{"compound": "BaZn₂Sb₂", "space_group": "I4/mmm", "system": "S_Sb, substituted fraction x = 1/10", "method": "GGA-PBEsol", "electronic density of states near the Fermi level (within about 0.4 eV) [states/eV per atom]": 0.172}